Simulation summary

r2SCAN+rVV10 on rescaled rev-vdW-DF2 geometries predicts that subsurface hydrogen occupying an interstitial position in Ru(10-10) (the most weakly bound atom of an adsorbed layer of 10.1 H atoms/nm² (7 per cell), with the others left on the surface, most stable site 2.15 to 4.3 Å deep) (remark: the same calculation in rev-vdW-DF2 missed its lab check on pure metals) has an energy relative to H on the surface of 0.82 eV.